a-InGaZnO4 (cooling rate 3 K/ps), O atom (bonded to 1 In, 1 Ga and 1 Zn; to 1 Ga and 2 Zn without the defect; 3.86 Å from the defect) at interstitial H (charge +1; as a hydroxyl; nearest metals Ga at 2.4 Å, In at 2.6 Å, Zn at 2.7 Å, Zn at 2.7 Å and Ga at 2.9 Å)
functional: r2SCAN
remark: not checked against measurements; a learned potential made the glass; without the cell's charged background, about 0.2 eV higher per unit of positive charge; with the core hole its sign may differ
initial-state oxygen 1s core-electron binding energy minus its mean value in the film without defects: -0.04 eV
initial-state chemical shift of the O 1s XPS binding energy from the same atom's defect-free value: 0.69 eV